First-principles data

When YFeSi [P4/nmm, No. 129] is calculated with PBEsol (remark: without LO-TO splitting), the ω_max(Γ) is 393 cm⁻¹.
We ran r2SCAN+D3(BJ)-ATM on SrCaZr2N4 [P4mm] (remark: without LO-TO splitting) and found that its ω_max(Γ) is 754 cm⁻¹.
When LaYPt2 [Amm2, No. 38] (+1.6% biaxial strain in the (001) plane) is calculated with r2SCAN (remark: without LO-TO splitting), the ω_max(Γ) is 152 cm⁻¹.
When Li3ScAs2 [P-3m1, No. 164] is calculated with PBEsol (remark: without LO-TO splitting), the ω_max(Γ) is 480 cm⁻¹.